DFT results

rSCAN gives a substitutional indium impurity at the molybdenum site in a sheet of MoWS4 (in-plane strain εxx = εyy = +1%, 25% In) a VBM depth below vacuum of 5.75 eV.
DFT (LDA) gives the (010) Pb2SnS3 surface (space group #71) (8.8 Å thick layer) a VBM depth below vacuum of 4.31 eV.
SCAN gives the (110) surface of diamond cubic Si (space group Fd-3m) (5.8 Å film, hydrogen-capped) a VBM depth below vacuum of 5.06 eV.
HSE06@PBE gives the (010) SnSrS2 surface (space group #14) (11.7 Å thick layer) a VBM depth below vacuum of 4.24 eV.
DFT-PBE gives the (001) surface of rock-salt ZnO (space group Fm-3m) (4.3 Å film) a VBM depth below vacuum of 5.26 eV. In experiments on ZnO (P63mc), the ionisation energy is 7.82 eV (photoemission threshold).
DFT (r2SCAN) gives the (11-20) HgCdSSe surface (space group #160) (4.2 Å thick layer) a VBM depth below vacuum of 5.86 eV.
LAK gives the (100) GeSi5 surface (space group #44) (H-terminated 7.8 Å slab) a VBM depth below vacuum of 4.95 eV.
PBE+D3(BJ) predicts that the (010) Sb4SeTe5 surface (space group #8) (4.2 Å thick layer) has a VBM depth below vacuum of 4.85 eV.
rSCAN predicts that the (100) BSbO4 surface (space group #82) (7.2 Å thick layer) has a VBM depth below vacuum of 6.90 eV.
DFT (LDA) predicts that the (11-20) Zn5Se4Te surface (space group #160) (6.0 Å thick layer) has a VBM depth below vacuum of 5.70 eV.
DFT (r2SCAN) gives a sheet of CaBiS2F a VBM depth below vacuum of 5.07 eV.
r²SCAN+D3(BJ) predicts that a sheet of BiSbTe3 (space group R3m) (1 layer) (remark: doubtful) has a VBM depth below vacuum of 5.31 eV.
DFT-PBEsol predicts that the (11-20) Cd2PCl surface (space group #160) (8.6 Å thick layer) has a VBM depth below vacuum of 5.39 eV.
DFT-PBE predicts that the (111) surface of Cs2ZrI6 (space group Fm-3m) (20.0 Å film) has a VBM depth below vacuum of 5.40 eV.
DFT (r2SCAN) predicts that the (100) CdBaAsF surface (space group #129) (8.8 Å thick layer) has a VBM depth below vacuum of 3.59 eV.
HSE06@PBE predicts that a sheet of 2H-WTe2 (4 monolayers) (remark: doubtful: the step to a band edge, which was taken from another method's bands, may not hold here) has a VBM depth below vacuum of 4.71 eV.